Calculated properties

Q: What does r2SCAN give for Sn₄PbBa (space group P6/mmm)?
A: The mass density is 7.30 g/cm³, the decomposition energy (negative if stable) is 40 meV atom⁻¹, the cohesive energy is 3.29 eV/atom and the DOS(E_F) is 0.48 per eV per atom.

Task: estimate the r²SCAN+rVV10 result for LaLiCs₂I₆ (space group I4/m).
Answer: heat of formation -1.71 eV/atom

Task: estimate the r2SCAN result for CaYO(BO3) (space group Pnma).
Answer: atomic volume 12.8 Å3/atom

Task: estimate the r²SCAN+rVV10 result for RbIn4BrCl4 (space group P4).
Answer: atomic volume 28.9 Å3/atom

Task: estimate the r2SCAN result for EuCo6Ni6B6 (space group R-3m) (remark: the magnetic order is undecided).
Answer: maximum on-site magnetic moment 6.65 μB, μ_0M 0.18 T, magnitude of the spin polarisation of the Fermi-level density of states 48 % and ferromagnetic stabilization energy relative to the lowest competing magnetic order -3 meV per magnetic atom

Task: estimate the r2SCAN result for ReZnMg₂N₄ (space group Pmn2₁).
Answer: atomic volume 12.6 Å3/atom

Q: What does r2SCAN give for B2 LiMg (space group Pm-3m)?
A: The mass density is 1.28 g/cm³, the decomposition energy (negative if stable) is -3 meV atom⁻¹, the cohesive energy is 1.70 eV/atom and the DOS(E_F) is 0.39 per eV per atom.

Q: What does r²SCAN's bands with HSE06's correction to the gap (with spin-orbit coupling) give for KAuTe (space group Pmma) (temperature: 600, doping: 20)?
A: The computed band gap (+) or band overlap (−) with spin–orbit coupling is 1.13 eV.

Task: estimate the r²SCAN+D4, averaged at 300 K result for Li₄O₂H₂Se (space group C2/m).
Answer: ⟨m_h*⟩ 1.02 m0

Task: estimate the r2SCAN result for Pb₂BaP₂ (space group P3̄m1).
Answer: mass density 6.44 g/cm³ and cohesive energy 3.52 eV/atom

Q: What does r2SCAN give for Pt3CuAl8 (space group Pm-3m)?
A: The atomic volume is 16.8 Å3/atom.

Q: What does r²SCAN+rVV10 give for SnK₃S₃ (space group R3̄)?
A: The atomic volume is 29.6 Å3/atom.